Simulation summary

With r²SCAN, we obtain for LiBaInCl6 (P312, trigonal) an a-axis lattice constant of 6.632 Å and a c of 6.650 Å.
Calculations on the point defect O_N in Ca2N (dicalcium nitride) (R-3m, rhombohedral) (substitution level 1/16) with r²SCAN yield an a-axis lattice constant of 3.582 Å, a c of 19.19 Å, an average distance from the impurity site to the 6 nearest atoms of 2.446 Å and a ΔV/V (per-atom volumes) of -1.135 %.